Compound	Functional	Remark	Result
GaS(0001) [P6_3/mmc]/Bi2Se3(0001) [R-3m] interface	r²SCAN+rVV10	-	ideal work of separation 0.213 J m⁻²; shortest nearest-neighbor distance across the interface 3.46 Å; interface dipole Δ -0.0625 eV
Li2S(111) [Fm-3m]/SrAl4O7(110) [C2/c] interface, coincidence cell 2	r²SCAN+rVV10	-	ideal work of separation 1.23 J m⁻²; shortest nearest-neighbor distance across the interface 1.84 Å; interface dipole Δ 0.137 eV
CaSb2O6(10-11) [P-31m]/SrSb2O6(10-11) [P-31m] interface	r²SCAN+rVV10	-	ideal work of separation 2.34 J m⁻²; shortest nearest-neighbor distance across the interface 1.99 Å; interface dipole Δ 0.144 eV
Na2Te(110) [Fm-3m]/Mg3BN3(10-10) [P6_3/mmc] interface	r²SCAN+rVV10	-	ideal work of separation 0.890 J m⁻²; shortest nearest-neighbor distance across the interface 2.42 Å; interface dipole Δ 0.567 eV
CdSe(110) [F-43m]/MnO2(110) [P4_2/mnm] interface	r²SCAN+rVV10	-	ideal work of separation 1.15 J m⁻²; shortest nearest-neighbor distance across the interface 2.20 Å; interface dipole Δ -1.31 eV
TlCl(100) [Pm-3m]/BeO(10-10) [P6_3mc] interface	r²SCAN+rVV10	-	ideal work of separation 0.227 J m⁻²; shortest nearest-neighbor distance across the interface 3.06 Å; interface dipole Δ -0.0327 eV
PbTe(100) [Fm-3m]/Bi4Ge3O12(100) [I-43d] interface	r²SCAN+rVV10	-	ideal work of separation 0.751 J m⁻²; shortest nearest-neighbor distance across the interface 2.29 Å; interface dipole Δ -1.02 eV
KBr(100) [Fm-3m]/Te2SO7(010) [Pmn2_1] interface	r²SCAN+rVV10	-	ideal work of separation 0.131 J m⁻²; shortest nearest-neighbor distance across the interface 3.04 Å; interface dipole Δ -0.0992 eV
R-3m CdCl2(0001) on Cmc21 K2S3(100)	r²SCAN+rVV10	-	ideal work of separation 0.118 J m⁻²; shortest nearest-neighbor distance across the interface 3.27 Å; interface dipole Δ -0.0744 eV
ScF3(110) [Pm-3m]/ZnSe(110) [F-43m] interface	r²SCAN+rVV10	-	ideal work of separation 0.815 J m⁻²; shortest nearest-neighbor distance across the interface 2.03 Å; interface dipole Δ 1.37 eV
TbHg(100) [Pm-3m]/BaSnO3(100) [Pm-3m] interface	r²SCAN+rVV10	this method failed a lab check: work of separation	ideal work of separation 1.39 J m⁻²
Au(111) [Fm-3m]/Si3N4(10-10) [P31c] interface	r²SCAN+rVV10	this method failed a lab check: work of separation	ideal work of separation 1.41 J m⁻²
ZnS(110) [F-43m]/CsICl2(01-12) [R-3m] interface	r²SCAN+rVV10	-	ideal work of separation 0.386 J m⁻²; shortest nearest-neighbor distance across the interface 2.47 Å; interface dipole Δ 0.658 eV
Pt(111) [Fm-3m]/Lu(0001) [P6_3/mmc] interface	r²SCAN+rVV10	-	ideal work of separation 5.68 J m⁻²; shortest nearest-neighbor distance across the interface 2.55 Å; contact potential difference Φ(Pt) − Φ(Lu) 2.27 eV
ZnTe(100) [F-43m]/MnTe(10-10) [P6_3/mmc] interface, coincidence cell 2	r²SCAN+rVV10	-	ideal work of separation 0.831 J m⁻²; shortest nearest-neighbor distance across the interface 2.61 Å; interface dipole Δ 0.146 eV
P63/mmc Tm(0001) on Fm-3m CsF(100)	r²SCAN+rVV10	this method failed a lab check: work of separation	ideal work of separation 0.710 J m⁻²
BL PtO2	r²SCAN+rVV10	-	W_sep 0.422 J m⁻²; shear stiffness per unit area 48.3 GPa/nm; gap between the layers' outermost nuclei 2.28 Å
P-3m1 ZrTe2(0001) on P63/mmc BN(0001)	r²SCAN+rVV10	this method failed a lab check: work of separation	ideal work of separation 0.314 J m⁻²
R-3 ScCl3(0001) on R-3m Ca2Pt3O8(0001)	r²SCAN+rVV10	-	ideal work of separation 0.387 J m⁻²; shortest nearest-neighbor distance across the interface 3.08 Å; interface dipole Δ 1.29 eV
P4/nmm LaOF(101) on Fd-3m Ge(111)	r²SCAN+rVV10	-	ideal work of separation 1.21 J m⁻²; shortest nearest-neighbor distance across the interface 1.85 Å; interface dipole Δ -1.32 eV
LaScO3(100) [Pnma]/GdScO3(001) [Pnma] interface	r²SCAN+rVV10	-	ideal work of separation 2.94 J m⁻²; shortest nearest-neighbor distance across the interface 2.06 Å
PtCoO2(01-12) [R-3m]/YSi2(10-10) [P6/mmm] interface	r²SCAN+rVV10	-	ideal work of separation 2.34 J m⁻²; shortest nearest-neighbor distance across the interface 1.79 Å; contact potential difference Φ(PtCoO2) − Φ(YSi2) 0.687 eV
TiN(100) [Fm-3m]/NbC(100) [Fm-3m] interface	r²SCAN+rVV10	-	ideal work of separation 1.13 J m⁻²; shortest nearest-neighbor distance across the interface 2.10 Å; contact potential difference Φ(TiN) − Φ(NbC) -0.844 eV
NaBr(110) [Fm-3m]/CdSe(110) [F-43m] interface, coincidence cell 3	r²SCAN+rVV10	-	ideal work of separation 0.617 J m⁻²; shortest nearest-neighbor distance across the interface 2.78 Å; interface dipole Δ -0.856 eV